Computed values

rev-vdW-DF2 gives the elementary step Ni(CH2CHCH2)2* → Ni(CH2CHCH2)* + CH2CHCH2* on NiAl(110) (Al/Ni termination) precovered with 10.7 H per nm² (0.94 nm² cell) (remark: the layer rearranges into a higher form than its reference, and a lower one may exist) a Ni-C bond length in the transition state (breaking bond) of 2.67 Å, a magnitude of the imaginary frequency at the transition state in the rigid-slab approximation of 29 cm-1, a transition-state net Bader charge of the adsorbate of -1.24 e and a zero-point vibrational energy correction to the forward reaction barrier of 0.00 eV. rev-vdW-DF2 gives the surface reaction Ni(CH2CHCH2)2(ads) + O(ads) → Ni(CH2CHCH2)(ads) + CH2CHCH2O(ads) on Ni(111) (remark: the saddle is only one stage's, and another may be higher; DFT didn't follow the whole path) a Ni-C bond length in the transition state (breaking bond) of 2.00 Å, a forming C-O bond distance at the TS of 2.03 Å, a magnitude of the imaginary frequency at the transition state in the rigid-slab approximation of 293 cm-1, a transition-state net Bader charge of the adsorbate of -0.82 e and a zero-point vibrational energy correction to the forward reaction barrier of 0.03 eV.